Computed values

HISS predicts that interstitial Ru in 4H-SiC [P63mc] (net spin 0 μB at charge +2 and 1 μB at charge +1) (remark: this method missed its lab check) has a transition level ε(+1/+2) measured from the VBM of 2.40 eV and a transition level ε(+1/+2) measured down from the CBM of 1.28 eV.